InAlPSb (P2_1/m, monoclinic), neutral indium on the aluminum site, supercell of 32 atoms | DFT (r2SCAN) | N(E) within ~0.4 eV of E_F: 0.293 states/eV per atom
PtPd5 (C2/m, monoclinic), (010) face, 8.2-Å-thick slab | hybrid DFT (HSE06) | calculated E_g: 0.0 eV
Nb4V3C2N5 (Imm2, orthorhombic) | hybrid DFT (HSE06) | largest atomic spin magnetic moment: 1.568 μ_B
Mg2YPt9 (P4/mmm), Cd substituting for Mg, 1 in 4 | r²SCAN+SOC | ΔE_sub: 1.6 eV
tetragonal BaTiO3 (P4mm), Sc substituting for Ti, 1 in 8 | r²SCAN+D3(BJ) (remark: doubtful) | net μ_spin per cell: 0.914 μ_B
ScRuC2 (P4/nmm, tetragonal) | hybrid DFT (HSE06) | N(E) within ~0.4 eV of E_F: 0.393 states/eV per atom
HfTi3C2N2 (R-3m, rhombohedral), neutral oxygen at an interstitial site, supercell of 32 atoms | DFT-PBEsol | N(E) within ~0.4 eV of E_F: 0.310 states/eV per atom
YPd4Zn8 (C2/m), neutral Zn vacancy (12-fold site), 26-atom cell | HSE03 | N(E) within ~0.4 eV of E_F: 0.397 states/eV per atom
K4Mg4As2BiSb (I4mm, tetragonal) | r²SCAN+SOC | formation energy: -0.7 eV per atom
TiPdZnAl (F-43m, cubic), (110) face, 4.4-Å-thick slab | PET-OMAD-S (machine-learned potential) | surface energy γ: 1.6 J m-2
Y8P3Se4S (R-3m, rhombohedral), substitutional scandium impurity at the yttrium site (next to 2 P, 1 S and 3 Se), sublattice concentration 1/16 | DFT (r2SCAN) | ΔE_sub: 0.5 eV
La3LuW6O24 (P1, triclinic) | DFT-PBEsol | mean atomic volume: 14 Å³ per atom